Formula & Space group & Functional & Result \\
\hline
Pd9AgBi2 & P4/mmm & DFT-r2SCAN & energy of formation -0.19 eV/atom \\
Zn₂GaAl₈ & C2/m, monoclinic & DFT-r2SCAN & absorption of a small sphere in water (400 to 700 nm) 3.0 μm²/μm³; absorption of a small sphere in water (700 to 1350 nm) 1.0 μm²/μm³ \\
PdPS & Pbcn & r2SCAN+rVV10 & field gradient Vzz (P) 7.14 ×10²¹ V/m²; field gradient's asymmetry (P) 0.97; field gradient Vzz (S) 13.3 ×10²¹ V/m²; field gradient's asymmetry (S) 0.71; quadrupole coupling size (S) 22.4 MHz; highest NQR line (S) 12.1 MHz \\
AuNbSe₂ & P6₃/mmc, hexagonal & DFT-HSE06 & calculated band gap with spin-orbit coupling 0.00 eV \\
Y₅RuAg₄ & P4/mmm, tetragonal & DFT-r2SCAN & interband ε2 (3 eV) 6.8; interband ε2 (5 eV) 7.0 \\
GaVO₄ & C2/m, monoclinic & DFT-r2SCAN & shear modulus 64.4 GPa; Young's modulus 170 GPa; Poisson ratio 0.32; density 4.52 g/cm³; hydrostatic bulk modulus 151 GPa; universal anisotropy index 0.33 \\
ZnMnSnO4 & P4122 & r2SCAN+U & bulk over shear modulus 2.94; longitudinal sound speed 6.13 km/s; transverse sound speed 2.97 km/s; mean sound speed 3.34 km/s; Debye temperature 432 K; minimum lattice thermal conductivity 1.3 W/(m K) \\
CaPd₄Al₈ & I4/mmm, tetragonal & DFT-r2SCAN & unscreened plasma energy of free electrons 4.61 eV; least unscreened plasma energy over polarisations 4.08 eV; lowest plasmon 16.05 eV; plasmonic quality −ε1/ε2 at 633 nm 0.20; sunlight absorbed by an opaque piece 39 %; daylight through a 10 nm film 27 % \\